Task: estimate the r2SCAN result for yttrium ruthenium phosphide (YRu6P4) [P-6m2, #187].
Answer: absorption of a small sphere in water (400 to 700 nm) 11 μm²/μm³ and absorption of a small sphere in water (700 to 1350 nm) 4.4 μm²/μm³

Q: What does r2SCAN give for intermetallic RuPtGaAl [Pmmm, #47]?
A: The absorption of a small sphere in water (400 to 700 nm) is 14 μm²/μm³ and the absorption of a small sphere in water (700 to 1350 nm) is 6.5 μm²/μm³.

Q: What does r2SCAN give for magnesium palladium platinum boride (Mg2Pd2Pt4B) [I4/mmm, #139]?
A: The absorption of a small sphere in water (400 to 700 nm) is 16 μm²/μm³ and the absorption of a small sphere in water (700 to 1350 nm) is 3.8 μm²/μm³.

Task: estimate the r2SCAN result for Y5ScIr6 [Cmmm].
Answer: absorption of a small sphere in water (400 to 700 nm) 25 μm²/μm³ and absorption of a small sphere in water (700 to 1350 nm) 4.3 μm²/μm³

Q: What does r2SCAN+rVV10 give for silver bismuth tin selenide (AgBiSn2Se4) [P2/m, #10]?
A: The absorption of a small sphere in water (400 to 700 nm) is 12 μm²/μm³ and the absorption of a small sphere in water (700 to 1350 nm) is 2.7 μm²/μm³.

Task: estimate the r2SCAN result for Mg2Pt4Si3 [Cmce].
Answer: absorption of a small sphere in water (400 to 700 nm) 21 μm²/μm³ and absorption of a small sphere in water (700 to 1350 nm) 5.2 μm²/μm³

Q: What does r2SCAN give for intermetallic YScInAl [F-43m, #216]?
A: The absorption of a small sphere in water (400 to 700 nm) is 13 μm²/μm³ and the absorption of a small sphere in water (700 to 1350 nm) is 3.6 μm²/μm³.

Q: What does r2SCAN give for intermetallic Ta3Al [Pm-3n, #223]?
A: The absorption of a small sphere in water (400 to 700 nm) is 13 μm²/μm³ and the absorption of a small sphere in water (700 to 1350 nm) is 5.0 μm²/μm³.

Q: What does r2SCAN give for CuAg2Zn3 [C2/m]?
A: The absorption of a small sphere in water (400 to 700 nm) is 16 μm²/μm³ and the absorption of a small sphere in water (700 to 1350 nm) is 2.3 μm²/μm³.

Q: What does r2SCAN give for Cu6GaSi [Pmm2]?
A: The absorption of a small sphere in water (400 to 700 nm) is 22 μm²/μm³ and the absorption of a small sphere in water (700 to 1350 nm) is 2.0 μm²/μm³.

Task: estimate the r2SCAN result for HoSnGe [Cmcm].
Answer: absorption of a small sphere in water (400 to 700 nm) 15 μm²/μm³ and absorption of a small sphere in water (700 to 1350 nm) 5.5 μm²/μm³

Q: What does r2SCAN give for TiNb3C2As2 [P3m1, #156]?
A: The absorption of a small sphere in water (400 to 700 nm) is 13 μm²/μm³ and the absorption of a small sphere in water (700 to 1350 nm) is 4.3 μm²/μm³.

Task: estimate the r2SCAN result for intermetallic LaGa2Al3 [C2/m, #12].
Answer: absorption of a small sphere in water (400 to 700 nm) 10 μm²/μm³ and absorption of a small sphere in water (700 to 1350 nm) 3.1 μm²/μm³

Task: estimate the r2SCAN result for intermetallic BaAg2In3 [Cmcm, #63].
Answer: absorption of a small sphere in water (400 to 700 nm) 13 μm²/μm³ and absorption of a small sphere in water (700 to 1350 nm) 3.5 μm²/μm³

Task: estimate the r2SCAN result for Ti4VRh3 [I4/mmm].
Answer: absorption of a small sphere in water (400 to 700 nm) 13 μm²/μm³ and absorption of a small sphere in water (700 to 1350 nm) 2.7 μm²/μm³

Task: estimate the r2SCAN+rVV10 result for barium silver bismuth phosphide (BaAg2BiP) [P4/nmm, #129].
Answer: absorption of a small sphere in water (400 to 700 nm) 13 μm²/μm³ and absorption of a small sphere in water (700 to 1350 nm) 10 μm²/μm³